Within the study of adsorption in the RPA (on RPBE's orbitals and structures), the (111) facet of L12 Pd₃Y (sites: 2) is found to have an energy of CO on one atom less that at its best other site, in the RPA of 0.35 eV. The (001) facet of orthorhombic In₃Rh₅ (Cmmm) was studied in the study of adsorption in the RPA (on RPBE's orbitals and structures), where its energy of CO on one atom less that at its best other site, in the RPA equals -0.03 eV. The (001) surface of MgRuSi (P4/nmm) (sites: 2) was studied in the study of adsorption in the RPA (on RPBE's orbitals and structures), where its energy of CO on one atom less that at its best other site, in the RPA equals -0.14 eV. Within the study of adsorption in the RPA (on RPBE's orbitals and structures), the (001) facet of tetragonal AuTiW₂ (P4/nmm) (sites: 2) is found to have an energy of CO on one atom less that at its best other site, in the RPA of -0.15 eV. Within the study of adsorption in the RPA (on RPBE's orbitals and structures), the (010) surface of TiMoGa6 (Cmcm) is found to have an energy of CO on one atom less that at its best other site, in the RPA of -0.35 eV. Within the study of adsorption in the RPA (on RPBE's orbitals and structures), the (110) surface of PdPtSi2 (Pmc21) is found to have an energy of CO on one atom less that at its best other site, in the RPA of -0.13 eV. Within the study of adsorption in the RPA (on RPBE's orbitals and structures), the (100) facet of cubic PPdSb (P2₁3) (sites: 2) is found to have an energy of CO on one atom less that at its best other site, in the RPA of 0.27 eV. Within the study of adsorption in the RPA (on RPBE's orbitals and structures), the (001) surface of Ru3Ga (C2/m) (sites: 2) is found to have an energy of CO on one atom less that at its best other site, in the RPA of -0.05 eV. The (001) facet of tetragonal Pd₉SbTi₂ (P4/mmm) was studied in the study of adsorption in the RPA (on RPBE's orbitals and structures), where its energy of CO on one atom less that at its best other site, in the RPA equals 0.08 eV. Within the study of adsorption in the RPA (on RPBE's orbitals and structures), the (101) facet of tetragonal Nb₄Pt₃Ru (I4/mmm) (sites: 2) is found to have an energy of CO on one atom less that at its best other site, in the RPA of 0.08 eV. The (010) facet of orthorhombic Au₄NiPd₄Ta (Cmmm) (sites: 2) was studied in the study of adsorption in the RPA (on RPBE's orbitals and structures), where its energy of CO on one atom less that at its best other site, in the RPA equals -0.24 eV. The (112̄0) facet of trigonal AlGa₂Ni₃ (P3̄m1) was studied in the study of adsorption in the RPA (on RPBE's orbitals and structures), where its energy of CO on one atom less that at its best other site, in the RPA equals -0.34 eV. Within the study of adsorption in the RPA (on RPBE's orbitals and structures), the (111) facet of L12 Pt₃Sn (Pm3̄m) (sites: 2) is found to have an energy of CO on one atom less that at its best other site, in the RPA of -0.05 eV. Within the study of adsorption in the RPA (on RPBE's orbitals and structures), the (0001) facet of trigonal N₃Ti₄Zn₂ (P3̄m1) (sites: 2) is found to have an energy of CO on one atom less that at its best other site, in the RPA of -0.31 eV. Within the study of adsorption in the RPA (on RPBE's orbitals and structures), the (001) facet of orthorhombic GeNi₃Y₄ (Pmm2) is found to have an energy of CO on one atom less that at its best other site, in the RPA of 0.29 eV. Within the study of adsorption in the RPA (on RPBE's orbitals and structures), the (0001) facet of trigonal La₂Pt₆Si (P3̄m1) is found to have an energy of CO on one atom less that at its best other site, in the RPA of -0.57 eV. Within the study of adsorption in the RPA (on RPBE's orbitals and structures), the (101̄4) facet of rhombohedral CaN₂Ta (R3̄m) (sites: 2) is found to have an energy of CO on one atom less that at its best other site, in the RPA of 0.31 eV.